First-principles data

We ran r2SCAN+rVV10 on hexagonal WS2(0001) covered by rock-salt KF(100) and found that its work of separation is 0.255 J/m², its shortest distance across is 3.33 Å and its interface dipole is -0.285 eV.
When rhombohedral RbPrSe2(10-14) covered by trigonal MgCl2(0001) is calculated with r2SCAN+rVV10, the work of separation is 0.198 J/m², the shortest distance across is 3.55 Å and the interface dipole is -0.215 eV.
We ran r2SCAN+rVV10 on Fm-3m Pd(100) on P4/mmm FePd(001) and found that its work of separation is 5.78 J/m², its shortest distance across is 2.63 Å and its contact potential is 0.751 eV.
When Fddd TiSi2(111) on Pnma CaSnO3(001) is calculated with r2SCAN+rVV10 (remark: this method failed a lab check: work of separation), the work of separation is 2.10 J/m².